[LC-ωPBE-D3(BJ)/SMD//B3LYP-D4] aqueous cleavage of the Si-O bond of SiF-O at a corner of the cube Si8O12, whose other corners bear H (a cluster model of SiO2) by acid hydrolysis with H3O⁺, 3 additional explicit water molecules, 1 M etchant, associative mechanism (remark: this method missed its lab check; the change with temperature is unreliable; probably too high, as the hydronium must stay beside the bond): log10 of the Eyring rate constant per bond (s⁻¹) at 80 °C and 1 M etchant = -4.6, log10 of the Eyring rate constant per bond (s⁻¹) at 160 °C and 1 M etchant = -3.4